Simulation summary

formula  symmetry  method  remark  result
Cr3AlMn2S8  R-3m  Boltzmann equation in r²SCAN  without scattering by spins  ratio of κL in the most conductive direction to that in the least conductive at 300 K (Boltzmann transport, r²SCAN) 1.10; r2SCAN BTE phonon thermal conductivity κph in the direction of poorest heat conduction at 300 K 15.43 W/(m·K); Tr(κL)/3 (r2SCAN, T = 300 K) 16.45 W/(m·K)
wurtz-stannite GaCd2AgS4  -  Boltzmann equation in r²SCAN  -  ratio of κL in the most conductive direction to that in the least conductive at 300 K (Boltzmann transport, r²SCAN) 1.11; r2SCAN BTE phonon thermal conductivity κph in the direction of poorest heat conduction at 300 K 1.85 W/(m·K); mean relative phonon linewidth at 300 K (r2SCAN) 2.2 %; lattice thermal conductivity (κxx + κyy + κzz)/3 at 300 K (r2SCAN, BTE) 1.98 W/(m·K)
Al2C  P63/mmc  Boltzmann equation in r²SCAN  without scattering by electrons  ratio of κL in the most conductive direction to that in the least conductive at 300 K (Boltzmann transport, r²SCAN) 1.20; r2SCAN BTE phonon thermal conductivity κph in the direction of poorest heat conduction at 300 K 37.02 W/(m·K); lattice thermal conductivity (κxx + κyy + κzz)/3 at 300 K (r2SCAN, BTE) 39.45 W/(m·K)
V2GdO4  I41/amd  Boltzmann equation in r²SCAN  without scattering by electrons or spins  ratio of κL in the most conductive direction to that in the least conductive at 300 K (Boltzmann transport, r²SCAN) 1.26; r2SCAN BTE phonon thermal conductivity κph in the direction of poorest heat conduction at 300 K 5.99 W/(m·K); Tr(κL)/3 (r2SCAN, T = 300 K) 7 W/(m·K)
RuCa4O6  R-3c  Boltzmann equation in r²SCAN  without scattering by spins  ratio of κL in the most conductive direction to that in the least conductive at 300 K (Boltzmann transport, r²SCAN) 1.70; r2SCAN BTE phonon thermal conductivity κph in the direction of poorest heat conduction at 300 K 4.09 W/(m·K); Tr(κL)/3 (r2SCAN, T = 300 K) 5.05 W/(m·K)
Mn2Ba3O8  R-3m  Boltzmann equation in r²SCAN  without scattering by spins  ratio of κL in the most conductive direction to that in the least conductive at 300 K (Boltzmann transport, r²SCAN) 1.24; r2SCAN BTE phonon thermal conductivity κph in the direction of poorest heat conduction at 300 K 1.09 W/(m·K); Tr(κL)/3 (r2SCAN, T = 300 K) 1.18 W/(m·K)
LuNbN2  Pnma  Boltzmann equation in r²SCAN  without scattering by electrons; metallic, and in good metals electrons carry most of the heat; the lattice part leaves out scattering by electrons, so may be too high  ratio of κL in the most conductive direction to that in the least conductive at 300 K (Boltzmann transport, r²SCAN) 1.85; r2SCAN BTE phonon thermal conductivity κph in the direction of poorest heat conduction at 300 K 9.56 W/(m·K); lattice thermal conductivity (κxx + κyy + κzz)/3 at 300 K (r2SCAN, BTE) 13.10 W/(m·K)
hexagonal InErO3  -  Boltzmann equation in r²SCAN  -  ratio of κL in the most conductive direction to that in the least conductive at 300 K (Boltzmann transport, r²SCAN) 1.22; r2SCAN BTE phonon thermal conductivity κph in the direction of poorest heat conduction at 300 K 10.36 W/(m·K); mean relative phonon linewidth at 300 K (r2SCAN) 1.9 %; lattice thermal conductivity (κxx + κyy + κzz)/3 at 300 K (r2SCAN, BTE) 11.11 W/(m·K)
NiSeO4  Cmcm  Boltzmann equation in r²SCAN  without scattering by spins  ratio of κL in the most conductive direction to that in the least conductive at 300 K (Boltzmann transport, r²SCAN) 1.41; r2SCAN BTE phonon thermal conductivity κph in the direction of poorest heat conduction at 300 K 9.69 W/(m·K); Tr(κL)/3 (r2SCAN, T = 300 K) 11.26 W/(m·K)
In2GeTe  I-42d  Boltzmann equation in r²SCAN+rVV10  -  ratio of κL in the most conductive direction to that in the least conductive at 300 K (Boltzmann transport, r²SCAN) 1.15; r2SCAN BTE phonon thermal conductivity κph in the direction of poorest heat conduction at 300 K 4.90 W/(m·K); mean relative phonon linewidth at 300 K (dispersion-corrected r2SCAN) 1.0 %; lattice thermal conductivity (κxx + κyy + κzz)/3 at 300 K (r2SCAN, BTE) 5.39 W/(m·K)
ZnAl2Te4  I-4  Boltzmann equation in r²SCAN+rVV10  -  ratio of κL in the most conductive direction to that in the least conductive at 300 K (Boltzmann transport, r²SCAN) 1.07; r2SCAN BTE phonon thermal conductivity κph in the direction of poorest heat conduction at 300 K 6.11 W/(m·K); mean relative phonon linewidth at 300 K (dispersion-corrected r2SCAN) 0.7 %; lattice thermal conductivity (κxx + κyy + κzz)/3 at 300 K (r2SCAN, BTE) 6.25 W/(m·K)
AlGdO3 perovskite  -  Boltzmann equation in r²SCAN  without scattering by spins  ratio of κL in the most conductive direction to that in the least conductive at 300 K (Boltzmann transport, r²SCAN) 1.28; r2SCAN BTE phonon thermal conductivity κph in the direction of poorest heat conduction at 300 K 8.68 W/(m·K); Tr(κL)/3 (r2SCAN, T = 300 K) 9.9 W/(m·K)